Crystal; Symmetry; Theory; Remark; ΔH_mix relative to WO3 (P4/ncc) and MoO3 (P4/ncc) [meV per atom]
tetragonal ordered Mo0.75W0.25O3; P4; PBEsol; doubtful: the cell and its end members may not have kept one structure; 2.754